Computed values

A substitutional Cu impurity (Cu_Ge) in diamond-cubic Ge [Fd3̄m] (at the measured lattice, charge -2, spin 1/2, about Cs symmetry, nucleus: Ge with 1 Cu at 2.35 Å and 3 Ge at 2.44 to 2.46 Å, with the most spin) was studied in PBEsol on HSE06 geometries (remark: probably depends on the cell's size; sensitive to the k-mesh; the isotropic part lacks core polarization), where its isotropic ⁷³Ge hyperfine constant equals -57.5 MHz and its ⁷³Ge dipolar hyperfine constant T (A∥ = a_iso + 2T) equals -6.10 MHz.